Simulation summary

[DD-r2SCAN] alpha-quartz silicon(IV) oxide, copper–boron defect pair (Cu_i–B_Si), net spin 1 μB at charge -1 and 0 μB at charge -2, in a metastable form at charge -2 (remark: one charge is never the lowest (negative U)): mass-weighted displacement ΔQ between charge states -1 and -2 = 2.77 amu^½ Å, largest atomic displacement between the -1 and -2 charge states = 0.27 angstrom
[r2SCAN] elemental silicon, carbon–gold defect pair (C_i–Au_Si), net spin 2 μB at charge +1 and 1 μB at charge 0 (remark: the same atoms are lower as another defect; the spin is unsure): mass-weighted displacement ΔQ between charge states +1 and 0 = 1.32 amu^½ Å, largest atomic displacement between the +1 and 0 charge states = 0.08 angstrom
[r2SCAN] 4H-carborundum, hydrogen–phosphorus defect pair (H_i–P_C), on the quasi-cubic site of C, net spin 1 μB at charge +1 and 0 μB at charge 0, in a metastable form at charge +1 (remark: one charge is never the lowest (negative U)): mass-weighted displacement ΔQ between charge states +1 and 0 = 0.86 amu^½ Å, largest atomic displacement between the +1 and 0 charge states = 0.13 angstrom
[r2SCAN] β-Ga2O3 (C2/m), vanadium (V, which isn't a vacancy) on Ga's site, on the Ga site with 6 O neighbours at a mean 2.00 Å, net spin 1 μB at charge +1 and 2 μB at charge 0: mass-weighted displacement ΔQ between charge states +1 and 0 = 1.34 amu^½ Å, largest atomic displacement between the +1 and 0 charge states = 0.10 angstrom
[HSE06] monoclinic hafnium dioxide, vacancy–yttrium defect pair (VO–YHf), on the O site with 3 Hf neighbours at a mean 2.08 Å, net spin 0 μB at charge +1 and 1 μB at charge 0, in a metastable form at charge 0: mass-weighted displacement ΔQ between charge states +1 and 0 = 3.43 amu^½ Å, largest atomic displacement between the +1 and 0 charge states = 0.27 angstrom
[HISS] hafnium zirconate (Pc), antimony on the hafnium site (SbHf), net spin 0 μB at charge -3 and 1 μB at charge -4, in a metastable form at charge -4 (remark: one charge is never the lowest (negative U); the same atoms are lower as another defect): mass-weighted displacement ΔQ between charge states -3 and -4 = 4.22 amu^½ Å, largest atomic displacement between the -3 and -4 charge states = 0.27 angstrom
[r2SCAN] alpha-aluminium oxide, zinc on the aluminum site (ZnAl), net spin 2 μB at charge +1 and 1 μB at charge 0: mass-weighted displacement ΔQ between charge states +1 and 0 = 0.80 amu^½ Å, largest atomic displacement between the +1 and 0 charge states = 0.06 angstrom